{"formula": "3R-CaSi₂", "sg": "R3̄m", "case": "dilute point defect B_Si", "xc": "r²SCAN", "solution energy at the solubility limit [eV]": 1.39, "ΔV on adding the solute [Å³ per solute atom]": -12.0, "maximum binding energy between the solute and a neighbouring vacancy [eV]": -0.05}
{"formula": "Ca2TiO4", "sg": "Fddd", "case": "(111) surface, ending in Ca over O", "xc": "r²SCAN", "surface relaxation Δz of the outer Ca atoms (relative to the slab center, outward positive) [Å]": -0.17}
{"formula": "La₈Nb₇O₂₂ (100) surface", "sg": "Ccc2", "case": "4 O termination above 4 La", "xc": "r²SCAN", "work function [eV]": 2.00}
{"formula": "Ca₂PdAuAs₂ (101̄2) surface", "sg": "P6̄m2", "case": "PdAs termination above Ca", "xc": "r²SCAN", "work function [eV]": 4.22}
{"formula": "CdZnSe₂", "sg": "P3m1", "case": "point defect F_Se, site 1b at 1/3 2/3 0.85, in the growth that favours it most", "xc": "r2SCAN+rVV10 with HSE06 band edges", "defect formation enthalpy with the Fermi energy at midgap [eV]": 0.64}
{"formula": "Mg₀.₇₅₄Ca₀.₂₄₆S", "sg": "Fm3̄m", "case": "chemically disordered alloy", "xc": "r²SCAN", "energy of mixing [meV/atom]": 31.6, "regular-solution coefficient of the mixing energy [eV per shared site]": 0.341, "calculated density [g/cm³]": 2.64, "relative volume of mixing ΔV_mix/V_Vegard [%]": 0.5}
{"formula": "Sr₂CrN₃", "sg": "P1̄", "case": "neutral point defect V_Sr, site 2i at 0.34 0.56 0.3, Sr-rich", "xc": "r²SCAN", "formation energy E_f [eV]": 3.38}
{"formula": "CuRh₂S₂Se₂", "sg": "Fd3̄m", "case": "chemically disordered alloy", "xc": "r²SCAN", "volume per atom [Å^3/atom]": 18.1}
{"formula": "kesterite-type Cu₂ZnGeS₄", "case": "point defect V_Cu, site 2c at 0 0.5 0.25", "xc": "r2SCAN with HSE06 band edges", "acceptor ionization energy (0/-1) [eV]": 0.07, "transition level ε(0/-1) measured down from the CBM [eV]": 1.83}
{"formula": "alpha-Al2O3", "sg": "R-3c", "case": "Ga on Al's site next to interstitial Cu", "xc": "r²SCAN", "remark": "the host may rearrange around Ga_Al–Cu_i(-1)", "metastable acceptor ionization energy (0/-1) [eV]": 5.55}
{"formula": "Ca₄Mn₂O₇ (001) surface", "sg": "Cmce", "case": "O termination above Ca₂MnO₂", "xc": "r2SCAN+U", "m_loc of the uppermost Mn sites [Bohr magnetons]": 3.08}
{"formula": "AgZn₂GaS₄ (001) surface", "sg": "I4̄2m", "case": "a half layer of Zn termination above 2 S, from the bulk band edges", "xc": "r²SCAN", "electron affinity χ [eV]": 3.73}
{"formula": "double perovskite Sr₂YTaO₆", "case": "point defect Ni_Ta", "xc": "r2SCAN with HSE06 band edges", "zero-phonon line for hole capture in charge state -2 [eV]": 2.96, "relaxation energy for hole capture in charge state -2 [eV]": 1.01, "mean phonon energy ħω for hole capture at q = -2 [meV]": 58, "Huang–Rhys factor S (lower bound, hole capture, q = -2)": 17.3, "classical activation barrier to radiationless hole capture at a centre of charge -2 [eV]": 0.93, "PL band maximum ħω_max for radiative capture of a VBM hole in charge state -2 [eV]": 1.94}
{"formula": "Ca₂SnO₄", "sg": "Imma", "case": "point defect Pm_Ca, site 4e at 0 0.25 0.61, in the growth that favours it most", "xc": "r2SCAN with HSE06 band edges", "E_f(q = +1, E_F = E_VBM) [eV]": -2.46, "E_f(q = 0, E_F = E_VBM) [eV]": 1.21, "E_f(q = -1, E_F = E_VBM) [eV]": 5.15}
{"formula": "ZnPdF₅ (111̄) surface", "sg": "C2/c", "case": "Zn termination above 2 F", "xc": "r²SCAN", "surface relaxation Δz of the outer Zn atoms (relative to the slab center, outward positive) [Å]": -0.80}
{"formula": "Ag₂TiO₃ (311̄) surface", "sg": "C2/c", "case": "a half layer of O termination above a half layer of O and Ag, from the bulk band edges", "xc": "r²SCAN", "electron affinity χ [eV]": 4.59}